DFT results

According to HSE06@PBE, AuAlAsBr (Cc) has a calculated Eg^dir of 2.006 eV.